DFT results

crystal	case	functional	remark	result
F-43m ZnTe with [I_Te] = 1.1×10²¹ cm⁻³ (6.25% of Te sites)	periodic array of neutral dopants, at the undoped r2SCAN+rVV10 lattice, no spin-orbit coupling	TASK on r2SCAN geometries	the same calculation in HSE06 missed its lab check; the sampled k-points may miss some valleys	E$_{F}$ − E$_{V}$ 3.223 eV; blue shift of the absorption edge 0.696 eV; electron optical effective mass 0.314 m0; unscreened free-carrier plasma energy 2.21 eV
F-43m BAs with [Se_As] = 2.3×10²¹ cm⁻³ (6.25% of As sites)	periodic array of neutral dopants, at the undoped r2SCAN lattice, no spin-orbit coupling	HSE06 on r2SCAN geometries	this method missed its lab check	E$_{F}$ − E$_{V}$ 2.198 eV; electron optical effective mass 0.396 m0; unscreened free-carrier plasma energy 2.82 eV